DFT results

| Compound | Symmetry | Case | measured | Functional | Net moment [μB/atom] |
|---|---|---|---|---|---|
| Ni5Si | No. 65 | ferromagnetically ordered | - | TASK | 0.29 |
| silver nickelate | No. 15 | - | - | AM05 | 0.19 |
| VSnO4 | No. 26 | - | - | HSE06 | 0.17 |
| FeCoMnNi | No. 10 | at the lattice parameters of FeCoPtNi | unstrained FeCoMnNi (fcc, Fm-3m): saturation moment per atom 0.19 μB (as-cast, not at 0 K) | r2SCAN | 2.24 |
| Mn3MoO6 | R-3 | - | - | r2SCAN | 1.50 |
| MnAg2 | No. 12 | biaxial ε∥ = +0.5%, (010) plane | - | PBEsol | 0.00 |
| Mg2MnN3 | No. 2 | -1% [001] uniaxial strain | - | PBEsol | 0.00 |
| Co2Pd3Ni3 | No. 6 | - | - | r2SCAN | 0.90 |